{"formula": "Se", "sg": "C2/m", "case": "under an applied pressure of 2 GPa", "xc": "DFT (PBE)", "remark": "doubtful", "DOS within ~0.2 eV of E_F [states/eV per atom]": 0.175}
{"formula": "CuAu-I ordered As2GaIn", "case": "+3% uniaxial strain parallel to [110]", "xc": "DFT (PBE)", "elastic strain energy [meV per atom]": 4.038, "uniaxial stress (tension positive) [GPa]": 1.748}
{"formula": "IrNi5Pt2Si8", "sg": "Pm", "case": "(001) in-plane biaxial strain of -2.4%", "xc": "DFT (PBEsol)", "maximum first-shell Ni–neighbour separation r_max [Å]": 2.744, "strain perpendicular to the (001) plane [%]": 1.805}
{"formula": "fcc Ti", "xc": "DFT (r2SCAN)", "DOS within ~0.2 eV of E_F [states/eV per atom]": 1.555, "Fermi velocity averaged over the Fermi surface [10⁵ m/s]": 3.498}
{"formula": "CdIn2S4", "sg": "Ama2", "xc": "DFT (PBEsol)", "E_form [eV/atom]": -0.59}
{"formula": "WTaGe2Si2", "sg": "P4mm", "xc": "DFT (r2SCAN)", "V/N [Å³/atom]": 14.7}
{"formula": "I2Sn", "case": "free-standing 2D crystal", "xc": "DFT (PBEsol)", "average nearest-neighbor distance [Å]": 3.164, "distance between the outermost atomic planes [Å]": 3.683, "cell length a [Å]": 4.456, "mean bond length between the Sn site and its 6 nearest neighbours [Å]": 3.164}
{"formula": "B2C2Cd3Ge3", "sg": "P-6m2", "case": "under an applied pressure of 3 GPa", "xc": "DFT (r2SCAN)", "V/N [Å³/atom]": 15.2}
{"formula": "C2VZr", "sg": "C2/m", "xc": "PET-OMat-S (machine-learned potential)", "lowest zone-centre optic mode frequency (negative when imaginary) [cm^-1]": 109.3}
{"formula": "As2Ga3P", "sg": "P3m1", "case": "+1.5% shear, axes [0001] and [1-100]", "xc": "HSE06@PBE", "theoretical band gap [eV]": 1.26}
{"formula": "KLaO6Ti2", "sg": "P4/mmm", "case": "(001) in-plane biaxial strain of -1.6%", "xc": "AM05", "remark": "doubtful", "average electron effective mass [m_0]": 0.58}
{"formula": "BaSn5", "sg": "P6/mmm", "xc": "DFT (r2SCAN)", "DOS within ~0.2 eV of E_F [states/eV per atom]": 0.491}
{"formula": "GeO8Zr3", "sg": "Pmm2", "xc": "DFT (r2SCAN)", "remark": "doubtful: it includes the strain energy of another functional's geometry", "E_form [eV/atom]": -3.17}
{"formula": "Ba2NiSi2O7", "sg": "P21212", "xc": "PBE+U", "cell length a [Å]": 8.218, "b [Å]": 8.395, "c-axis lattice parameter [Å]": 5.425}
{"formula": "θ-Al2O3", "sg": "C2/m", "case": "(001) in-plane biaxial strain of +1.6%", "xc": "PW91", "theoretical smallest direct gap [eV]": 4.660, "lab value": "unstrained Al2O3 (α, R-3c): band gap 8.7 eV (single crystal)"}
{"formula": "As4BGa3", "sg": "P-43m", "xc": "GFN1-xTB (tight binding)", "V/N [Å³/atom]": 21.0}